Simulation summary

| compound | space group | theory | volume [Å³/atom] |
|---|---|---|---|
| AuGa$_{8}$ | #166 | DFT (r2SCAN) | 18 |
| yttrium dialuminide | #194 | DFT-PBEsol | 20 |
| CuAlI$_{4}$ | #82 | r2SCAN+rVV10 | 35 |
| La2Zr3O9 | P-1 | DFT (r2SCAN) | 13 |